Computed values

compound	space group	case	method	result
AgPdSc	#63	-	r2SCAN	N(E) within ~0.2 eV of EF 0.465 states/eV per atom
MnNb4	#87	+2% biaxial strain in the (001) plane	HSE06	lowest zone-center optical phonon frequency (negative if imaginary) 149.4 cm-1